[ωB97X-D3(BJ)] post-reaction complex of the abstraction Nb(CH3O)5 + NH2 → Nb(CH3O)4(HCHO) + NH3 in the gas phase, spin doublet: C-H distance (bond that the reaction breaks) = 2.37 Å, C-H Mayer bond order (bond that the reaction breaks) = 0.09, N-H distance (bond that the reaction forms) = 1.02 Å, N-H Mayer bond order (bond that the reaction forms) = 0.94
[DD-PBE0 on HSE06 geometries] α-aluminum oxide, C replacing Al neighboring F replacing O (C_Al–F_O), charge +1, spin 1/2, about C1 symmetry, nucleus: Al with 6 O at 1.77 to 2.15 Å, 3.12 Å from the atom with the most spin: quadrupole coupling eQVzz/h of ²⁷Al = 7.67 MHz, net spin on the atom (in its Voronoi cell) = 0.007 electrons
[r²SCAN ΔSCF on r²SCAN+rVV10 geometries] bare (10-10) β-Si3N4, C atom (bonded to 3 H and Si; C-Si 1.86 Å) of intact adsorbed SiMe3Cl, areal coverage of 0.76 per square nanometer (remark: not checked against measurements; at best metastable, as a reacted form is lower): core-level C 1s binding-energy shift (relative to C bonded to 3 H and Si in gaseous SiMe3Cl) = 0.87 eV, initial-state part of the C 1s shift (relative to C bonded to 3 H and Si in gaseous SiMe3Cl) = 1.71 eV, final-state (screening) part of the C 1s shift (relative to C bonded to 3 H and Si in gaseous SiMe3Cl) = -0.84 eV
[HSE06 ΔSCF on r²SCAN+rVV10 geometries] pristine AlN(10-10), C atom (in C10H24N3W; bonded to 3 H and C; one of 6 alike) of reacted W(NtBu)2(NMe2)2 (split into C10H24N3W (on Al and N) and C2H6N (on Al)), areal coverage of 0.59 per square nanometer (remark: not checked against measurements; other products may be lower): core-level C 1s binding-energy shift (relative to C bonded to 3 H and C in gaseous W(NtBu)2(NMe2)2) = 0.11 eV
[RPBE//rev-vdW-DF2] SiH2Cl2 on the Si-terminated (10-12) surface of TaSi2 precovered with 15.7 F/nm², lateral cell area: 1.53 nm² (remark: the same calculation in rev-vdW-DF2 missed its lab check on clean surfaces; the surface itself rearranges; the layer rearranges into a lower form than its reference; it may split as it lands; the search may have missed a lower arrangement of the layer; may include a further rebuilding of the surface): adsorption energy (negative if bound) = 0.17 eV
[DFT (r2SCAN)] an extra Li atom in amorphous W39Si23N38, relaxed from the largest voids, mean over sites (remark: a learned potential made the glass): Bader charge of Li (at rest) = 0.87 e, Bader volume of Li (at rest) = 3.1 Å³, magnetic moment of Li (at rest) = 0 μB, distance from Li to its nearest atom (at rest) = 1.95 Å
[DFT (r2SCAN)] bixbyite dysprosia, interstitial B atom (B_i) (remark: this charge state isn't settled): distance from the B atom to its nearest neighbour, O (charge -2) = 1.44 Å
[r²SCAN+rVV10] AlN with dual cation substitution by Be (12.5%) and Zr (12.5%) in the layered-hexagonal (h-BN-type) phase, layers held planar, 0 GPa, Al36Be6Zr6N48 quasirandom supercell, single configuration: effective coordination number of Al = 4.3, mean bond length of Al = 1.936 Å, effective coordination number of Zr = 4.6, mean bond length of Zr = 2.078 Å, effective coordination number of Be = 3.5, mean bond length of Be = 1.846 Å